Calculated properties

We ran DD-r2SCAN on Ge on Si's site next to a vacancy of N in β-Si3N4 (P63/m) (on the N site with 3 Si neighbours at a mean 1.74 Å, net spin 1 μB at charge -2 and 0 μB at charge -3, in a metastable form at charge -2) (remark: it has rearranged away from the named sites; the carrier changes its orbital on the way; such barriers missed their lab check, and real ones can be far lower) and found that its height of the crossing point above the initial-state minimum in the configuration coordinate diagram, electron capture at q = -2 is 0.32 eV and its nonradiative electron capture barrier in the Marcus approximation, charge state -2 before capture is 0.29 eV.
We ran HISS on Rh incorporated on the Hf sublattice in m-HfO₂ (total magnetic moment 0 μB for q = -1 and 1 μB for q = -2) (remark: the carrier changes its orbital on the way; the host also self-traps holes; such barriers missed their lab check, and real ones can be far lower) and found that its Eb,p (classical, CC diagram, q = -2 before capture) is 2.18 eV and its hole capture barrier from Marcus theory (initial charge state -2) is 1.67 eV.
We ran HSE06 hybrid DFT on B incorporated on the Ga sublattice next to a Ga monovacancy in wurtzite GaN (P6₃mc) (total magnetic moment 2 μB for q = -1 and 1 μB for q = -2) (remark: from an extrapolated curve; such barriers missed their lab check, and real ones can be far lower) and found that its height of the crossing point above the initial-state minimum in the configuration coordinate diagram, electron capture at q = -1 is 0.25 eV and its Eb,p (classical, CC diagram, q = -2 before capture) is 1.18 eV.
When Cd incorporated on the Si sublattice in 4H-SiC (Si_h site, net magnetic moment 2 μB when the charge is 0 and 1 μB when it is -1) is calculated with HSE06 hybrid DFT (remark: the carrier changes its orbital on the way; from an extrapolated curve; such barriers missed their lab check, and real ones can be far lower), the Eb,p (classical, CC diagram, q = -1 before capture) is 0.43 eV.